Calculated properties

At the r2SCAN+rVV10 level, the band of the antisymmetric C-H stretch of CH3 bonded to Si (3 modes per cell) at the reacting site after the step SiMe3* → SiMe2* + Me* (earlier: SiMe3(NMe2) dissociates at its bond to NMe2) on bare Ru(0001) (1.0 nm² cell) (remark: the product may have lower forms) shows an average length of the bonds undergoing the stretching vibration of 1.094 angstrom and a longitudinal interatomic force constant (Cartesian IFC) of the bond of 30.1 eV/Å².

According to r2SCAN+rVV10, the band of the free O-H stretch of hydrogen-bonded OH2 bonded to Mg (one mode per cell) at the reacting site before the step Mg-O-H* + HfCl4 → Mg-O-HfCl3* + HCl (earlier: MgCp2 binds at O-H and loses Cp as CpH, then H2O replaces the grafted group's Cp with OH, releasing CpH) on α-cristobalite SiO2(101) with 4.9 single silanols per nm² (1.6 nm² cell) (remark: other bonds also changed, which the equation doesn't show) has an average length of the bonds undergoing the stretching vibration of 0.961 angstrom and a longitudinal interatomic force constant (Cartesian IFC) of the bond of 49.8 eV/Å².